DFT results

HoCoC (space group P42/mmc)
functional: r2SCAN meta-GGA
formation energy: -0.41 eV per atom

Ni2W2B2H (space group Amm2, no. 38), non-spin-polarized
functional: r2SCAN meta-GGA
formation energy: -0.18 eV per atom

LuZnGaO4 (space group P21/c)
functional: HSE06 hybrid DFT
formation energy: -2.46 eV per atom

Sn8Ga31MoSb16Te7I (space group Cm, no. 8)
functional: r²SCAN+rVV10
formation energy: -0.13 eV per atom

CuLaSb2 (space group P4/nmm, no. 129)
functional: DFT (PBEsol)
formation energy: -0.76 eV per atom

Cd9O2H2I2Cl4F10 (space group P-3m1, no. 164)
functional: HSE06+D3
formation energy: -1.69 eV per atom

calcium scandate (space group Cmcm, no. 63)
functional: r2SCAN meta-GGA
formation energy: -3.68 eV per atom

B-niobium(V) oxide (space group C2/c, no. 15)
functional: r2SCAN meta-GGA
formation energy: -2.90 eV per atom
measured: Nb2O5 (α, P2/m): formation enthalpy = -1899.5 kJ/mol (298 K)